Computed values

G0W0+BSE gives magnesium metastannate (MgSnO$_3$) in Cmcm, #63 a power reflection coefficient at 589 nm of 10.79 % and a refractive index at 589 nm of 1.979.